DFT results

According to DFT (r2SCAN), Ta5GaGe2 in I4/mcm has a CIELAB lightness L* of 77, a CIE a* of 0.00, a CIE b* of 3 and a chroma in the CIE L*a*b* colour space of 3.